Computed values

K2Na3TlCl6 (C2/m) by r2SCAN+rVV10 shifted to the HSE06 gap → n (E ∥ b, λ = 589 nm) 1.71, RI at 589 nm (52° from the c axis) 1.72, refractive index at 589 nm in a direction 37° from the a axis 1.73
BaNi2F8 (C2) by r2SCAN+U shifted to the HSE06 gap → RI at 589 nm (close to the ab-plane normal) 1.71, n (E ∥ b, λ = 589 nm) 1.80, refractive index at 589 nm in a direction 9° from the a axis 1.84